Computed values

Calculations on ScAl$_{3}$N$_{4}$ (space group Cm) with PBEsol yield a mean interatomic distance between aluminum and its 4 nearest neighbouring atoms of 1.920 Å and a mean interatomic distance between scandium and its 4 nearest neighbouring atoms of 2.035 Å.